crystal & symmetry & system & method & remark & surface energy [J/m²] \\
\hline
CuNb2O6 (copper(II) niobate) & P-1, No. 2 & (100) surface, 14.6 Å slab & PBEsol+U & not the ground state; doubtful: it includes the strain energy of another functional's geometry & 0.85 \\
Sr6Sb3O2 & I4/mmm, No. 139 & (101) surface, 9.7 Å slab & PBEsol & - & 0.56 \\
Ni4Cu & I4/m, No. 87 & (110) surface, 11.7 Å slab & BEEF-vdW & doubtful: it includes the strain energy of another functional's geometry & 2.33 \\
SrAg2GeS4 & I222, No. 23 & (001) surface, 3.8 Å slab & PBEsol & - & 0.42 \\